{"formula": "ZrTaWMo", "sg": "Pm", "xc": "PET-OMat-S (machine-learned potential)", "lowest zone-centre optic mode frequency (negative when imaginary) [cm⁻¹]": 112.6}
{"formula": "MgLa2InN", "sg": "P4/mmm", "xc": "DFT-PBEsol", "remark": "doubtful", "Drude plasma energy ħω_p along the c axis [eV]": 2.554}
{"formula": "tetragonal TiVGe", "sg": "P4/nmm", "xc": "MS0", "cell volume per atom [Å3/atom]": 15}
{"formula": "Mg2SnTe3", "sg": "Immm", "xc": "DFT-r2SCAN", "elastic-constant Debye temperature TD [K]": 248.2}
{"formula": "monoclinic ordered Si2.5Ge0.5C2", "sg": "Cm", "xc": "DFT-PBEsol", "lowest zone-centre optic mode frequency (negative when imaginary) [cm⁻¹]": 130.8}
{"formula": "IrB", "sg": "Cmcm", "xc": "DFT-PBEsol", "density of states within about 0.2 eV of the Fermi energy [states/eV per atom]": 0.119, "intraband plasma frequency ωp (isotropic average) [eV]": 3.630, "direction-averaged ρλ [10⁻¹⁶ Ω m²]": 28.63, "ΔE (vs. P4/nmm phase) [meV/atom]": -5.16}
{"formula": "tetragonal CsRbCaCl4", "sg": "I4mm", "case": "under biaxial strain of -1.2% in the (001) plane", "xc": "MS2", "cell volume per atom [Å3/atom]": 34}
{"formula": "ThCr2Si2-type GdIr2Si2", "case": "under biaxial strain of -1% in the (001) plane", "xc": "DFT-HSE06", "theoretical E_gap [eV]": 0.0}